[r2SCAN] Li16N8OTa2 [R-3]: Li root mean square displacement (1D RMSD) at 298 K = 0.107 Å, Ta root mean square displacement (1D RMSD) at 298 K = 0.056 Å, O root mean square displacement (1D RMSD) at 298 K = 0.077 Å, N root mean square displacement (1D RMSD) at 298 K = 0.077 Å
[r2SCAN] BaO2 [C2/c]: Ba root mean square displacement (1D RMSD) at 298 K = 0.089 Å, O root mean square displacement (1D RMSD) at 298 K = 0.121 Å
[r²SCAN+rVV10] ClGaTe [Pnnm]: Ga root mean square displacement (1D RMSD) at 298 K = 0.117 Å, Te root mean square displacement (1D RMSD) at 298 K = 0.112 Å, Cl root mean square displacement (1D RMSD) at 298 K = 0.158 Å
[r2SCAN] NiRuSn2Ta2 [I-42d]: Ta root mean square displacement (1D RMSD) at 298 K = 0.059 Å, Ni root mean square displacement (1D RMSD) at 298 K = 0.065 Å, Ru root mean square displacement (1D RMSD) at 298 K = 0.056 Å, Sn root mean square displacement (1D RMSD) at 298 K = 0.063 Å
[r²SCAN+rVV10] C2H3N [Cmc2_1]: C root mean square displacement (1D RMSD) at 298 K = 0.173 Å, H root mean square displacement (1D RMSD) at 298 K = 0.243 Å, N root mean square displacement (1D RMSD) at 298 K = 0.201 Å
[r2SCAN] Li2O3Pt [C2/m]: Li root mean square displacement (1D RMSD) at 298 K = 0.130 Å, Pt root mean square displacement (1D RMSD) at 298 K = 0.056 Å, O root mean square displacement (1D RMSD) at 298 K = 0.078 Å
[r2SCAN] O3SY3 [R-3]: Y root mean square displacement (1D RMSD) at 298 K = 0.066 Å, O root mean square displacement (1D RMSD) at 298 K = 0.076 Å, S root mean square displacement (1D RMSD) at 298 K = 0.075 Å
[r²SCAN+rVV10] MoSSe [P-3m1]: Mo root mean square displacement (1D RMSD) at 298 K = 0.069 Å, Se root mean square displacement (1D RMSD) at 298 K = 0.078 Å, S root mean square displacement (1D RMSD) at 298 K = 0.079 Å
[r2SCAN] ordered AgGaSe0.5S1.5 [C2]: Ag root mean square displacement (1D RMSD) at 298 K = 0.173 Å, Ga root mean square displacement (1D RMSD) at 298 K = 0.108 Å, Se root mean square displacement (1D RMSD) at 298 K = 0.119 Å, S root mean square displacement (1D RMSD) at 298 K = 0.116 Å
[r²SCAN+rVV10] m-GaTe: Ga root mean square displacement (1D RMSD) at 298 K = 0.123 Å, Te root mean square displacement (1D RMSD) at 298 K = 0.120 Å
[r²SCAN+rVV10] Br2Ga [Pnna]: Ga root mean square displacement (1D RMSD) at 298 K = 0.200 Å, Br root mean square displacement (1D RMSD) at 298 K = 0.184 Å
[r2SCAN] Cu3F7Na [C2/c]: Na root mean square displacement (1D RMSD) at 298 K = 0.146 Å, Cu root mean square displacement (1D RMSD) at 298 K = 0.096 Å, F root mean square displacement (1D RMSD) at 298 K = 0.130 Å